1. glassy InGaZnO$_4$, O atom (bonded to 1 In, 1 Ga and 2 Zn; 2.52 Å from the defect) at an O vacancy (charge 0; the missing O was bonded to 3 In and 1 Zn; nearest metals In at 1.3 Å, In at 2.1 Å, Zn at 2.2 Å, In at 2.9 Å and Ga at 3.0 Å): DFT-r2SCAN (remark: such values missed their lab check; a learned potential made the glass) nuclear quadrupole coupling constant C_Q of ¹⁷O -2.19 MHz, η$_Q$ 0.84
2. alpha-quartz silica [P3$_2$21], platinum-on-silicon substitution, μ$_i$ = μ$_i$(pure element) for every species: DFT-HSE06 (remark: a hybrid suits this metal reservoir poorly; not checked against measurements) E$_{form}$ at the VBM (q = -4) 34.75 eV